Computed values

GFN1-xTB (tight binding) predicts that monoclinic Ge₃C (#12) has a density of electronic states g(E) within roughly 0.2 eV on either side of the Fermi level of 0.245 states/eV per atom.
PBEsol gives TaNb2Se6 (C2/m) (-1.5% biaxial strain in the (001) plane) a density of electronic states g(E) within roughly 0.2 eV on either side of the Fermi level of 0.410 states/eV per atom.
PW91 gives NaCl-type ScBi a density of electronic states g(E) within roughly 0.2 eV on either side of the Fermi level of 0.197 states/eV per atom and an average v_F of 6.001 10⁵ m/s.
PBEsol+SOC predicts that VSi (Cmmm) has a density of electronic states g(E) within roughly 0.2 eV on either side of the Fermi level of 0.722 states/eV per atom.
r²SCAN predicts that tetragonal Ir-Cu compound Ir₂Cu (#140) has a density of electronic states g(E) within roughly 0.2 eV on either side of the Fermi level of 1.219 states/eV per atom.
rev-vdW-DF2 gives tetragonal Ti₄CN (#119) ((001)-plane biaxial strain: -0.5%) a density of electronic states g(E) within roughly 0.2 eV on either side of the Fermi level of 0.517 states/eV per atom.
PBEsol predicts that hexagonal Th-Zn compound ThZn₂ (#191) (shear strain of +2.4% between the [1-100] and [11-20] directions) has a density of electronic states g(E) within roughly 0.2 eV on either side of the Fermi level of 0.989 states/eV per atom, a strain-induced change in total energy of 1.977 meV/atom and a τ of 1.298 GPa.
WC predicts that tetragonal CoNiSi₄ (cobalt nickel silicide) (#123) has a density of electronic states g(E) within roughly 0.2 eV on either side of the Fermi level of 0.185 states/eV per atom.
PBEsol predicts that monoclinic Co₂Ni₂GeSi₃ (#6) ((001)-plane biaxial strain: -3%) has a density of electronic states g(E) within roughly 0.2 eV on either side of the Fermi level of 0.391 states/eV per atom.
PBEsol predicts that orthorhombic AuCuHg₂Si₂ (gold copper mercury silicide) (#22) (at a pressure of 10 GPa) has a density of electronic states g(E) within roughly 0.2 eV on either side of the Fermi level of 0.338 states/eV per atom.
rSCAN predicts that tetragonal Pd₄Se (palladium selenide) (#114) (under uniaxial strain of +1.5% in the [001] direction) has a density of electronic states g(E) within roughly 0.2 eV on either side of the Fermi level of 0.463 states/eV per atom.
vdW-DF-cx predicts that TiMoS2Se2 (P3m1) (-1.5% uniaxial strain along [1-100]) (remark: doubtful) has a density of electronic states g(E) within roughly 0.2 eV on either side of the Fermi level of 0.215 states/eV per atom.